Ti in place of Ga at the 180° domain wall on (10-10) in wurtzite GaN, the zigzag inversion boundary IDB*, charge +1, one defect per 99 Å² of wall, wall moving held flat / HSE06 on r²SCAN+rVV10 geometries (remark: not checked against measurements; uncorrected for its images' field, which can attract the wall) / barrier for the wall to step through the defect (easier direction) 3.044 eV / barrier for the wall to step through the defect (harder direction) 3.093 eV / highest overall climb for the wall to pass the defect (easier direction) 3.565 eV / highest overall climb for the wall to pass the defect (harder direction) 3.588 eV
substitutional Lu on the Al site at the 180° domain wall lying in the (11-20) plane of wurtzite AlN, armchair inversion domain wall, charge state q = 0, areal defect density 1/(107 Å²), flat-wall motion / r²SCAN+rVV10 (remark: not checked against measurements) / barrier for the wall to step through the defect (easier direction) 1.862 eV / barrier for the wall to step through the defect (harder direction) 1.862 eV / highest overall climb for the wall to pass the defect (easier direction) 2.138 eV / highest overall climb for the wall to pass the defect (harder direction) 2.138 eV / barrier for the same area of wall without the defect 2.042 eV